OH-terminated amorphous HfO2 (6.7 OH nm⁻²), reaction [C2H5O]* + Hf(NEtMe)4 → NEtMe* + [C2H5O]Hf(NEtMe)3 (Hf(NEtMe)4 = tetrakis(ethylmethylamido)hafnium) at a full inhibitor layer of ethanol (bound by EtOH + OH* → C2H5O* + H2O; 5.9 per nm²), 1.19 nm² supercell, gas pressure 10 Pa by transition-state theory on rev-vdW-DF2//r2SCAN+rVV10 (remark: not checked against measurements; crowded by its periodic images; from a constrained structure, not a true saddle; one patch of a glass that a learned potential made; with estimated vibrations) → Arrhenius activation energy of the reaction from the adsorbed state (250 °C) 3.04 eV, log10 of the rate constant of the reaction from the adsorbed state in s⁻¹ (250 °C) -19.9
OH-terminated amorphous SiO2 (4.1 OH nm⁻²), Co(CO)3(NO) adsorbed, surface cell area 1.45 nm² by transition-state theory on rev-vdW-DF2//r2SCAN+rVV10 (remark: not checked against measurements; one patch of a glass that a learned potential made; the slab has a lower form) → log10 of the rate constant of molecular desorption in s⁻¹ (150 °C) 12.0
amorphous Al2O3 with 7.2 OH per nm², carrying the product of Ru(chd)(CO)3 → Ru(chd)(CO)2* + CO, reaction Ru(chd)(CO)2* + H2 → Ru(chd)(CO)2(H2) (which leaves the surface), 1.11 nm² cell, gas at 10 Pa by transition-state theory on ωB97M-V//r2SCAN+rVV10 (remark: not checked against measurements; one patch of a glass that a learned potential made; the slab has a lower form) → Arrhenius activation energy of desorption of the gaseous product (250 °C) 0.73 eV, log10 of the rate constant of desorption of the gaseous product in s⁻¹ (250 °C) 10.4
bare molybdenum(110), H2 adsorbed on a full inhibitor layer of trimethylamine (bound by NMe3 → C3H8N* + ½ H2; 3.3 per nm²), surface cell area 1.54 nm² by r2SCAN+rVV10 → change in the cell's dipole moment on adsorption (positive if its positive end points outward) -0.01 e Å, change in work function on adsorption 0.01 eV, zero-point correction to the adsorption energy 0.06 eV, harmonic entropy of adsorption (250 °C, 1 bar) -76 J/(mol K)